Computed values

[r2SCAN+rVV10] unsupported 6-cation-layer HfO2 (001) slab cleaved from the tetragonal P42/nmc phase, clean surfaces, relaxed under symmetry constraints at biaxial strain ε = +3%, indices of the 3.6 × 3.6 × 5.2 Å bulk cell (remark: not checked against measurements; keeps its phase only while its symmetry is held): surface stress component parallel to the 5.19 Å lattice vector (positive = tensile) = 0.76 N/m, diagonal component of the surface stress tensor perpendicular to the 5.19 Å lattice vector (tension taken as positive) = 0.76 N/m, unsigned shear surface stress along the cell's 5.19 Å side = 6.49 N/m
[r2SCAN+rVV10] substrate-free film of 16 cation layers cut parallel to (11-20) from a wurtzite-type GaN crystal (P63mc), before adsorption (remark: not checked against measurements): surface stress component parallel to the 5.19 Å lattice vector (positive = tensile) = -0.90 N/m, diagonal component of the surface stress tensor perpendicular to the 5.19 Å lattice vector (tension taken as positive) = -0.85 N/m, unsigned shear surface stress along the cell's 5.19 Å side = 0.01 N/m